Simulation summary

crystal & space group & functional & volume [Å³ per atom] \\
\hline
ordered Ge0.5Si0.5O2 & #109 & PBEsol & 8.6 \\